Calculated properties

| Compound | Case | Method | Remark | Change in adsorption energy from the clean surface (positive if weaker) [eV] |
|---|---|---|---|---|
| CH3 on Ru(0001) at an initial Cp coverage of 1.9 nm⁻² | surface cell area 1.59 nm² | r²SCAN+rVV10//rev-vdW-DF2 | the same calculation in rev-vdW-DF2 missed its lab check on clean surfaces; the clean surface's cell may differ in width | 0.17 |
| Mo(CH2CHCHCH2)(CH2CHCCH2) adsorbed on the Mo(110) surface precovered with 8.0 × 10^14 O atoms/cm² | surface cell area 1.12 nm² | rev-vdW-DF2 | this method missed its lab check on clean surfaces; the layer rearranges into a higher form than its reference, and a lower one may exist; it binds differently on the clean surface | 2.13 |